Computed values

H diffusion along the coincidence interface of Ir(111) with N-terminated TiN(111), matched at 16:13 surface cells, rotated by 13.9°, TiN strained by 0.8% and 0.8% by PBEsol (remark: the same calculation in r2SCAN missed its lab check; an idealized interface) -> ΔE<sub>sub</sub> of H relative to the most stable H state there 0.72 eV, relative energy of interstitial H, referenced to the most stable H state there 0.00 eV